Calculated properties

Crystal	Symmetry	Case	Functional	Result
ATS-BPO4 (470 K, 2 bar)	-	pure-component SF6	PBE-D4	barrier for diffusion through the framework 0.263 RT
(100)-oriented IrPtGe surface	Pnma, orthorhombic	-	r²SCAN	surface formation energy 1.8 J m⁻²